## ZnSiO3 (Imm2)
r²SCAN results
formation energy: -2.29 eV atom⁻¹
experiment: ZnSiO3 (phase not stated): formation enthalpy = -1260 kJ/mol (298 K)

## TiAl (P4/nmm, #129), +2% uniaxial strain along [110]
r²SCAN results
remark: doubtful
strain energy: 1.671 meV/atom

## Ta2Zr2CN3 (P4/mmm, #123), at 8 GPa
GGA-PBEsol results
density of states within about 0.2 eV of the Fermi energy: 0.342 states/eV per atom

## Hf3TiC4 (Cmmm)
AM05 results
calculated band gap: 0.00 eV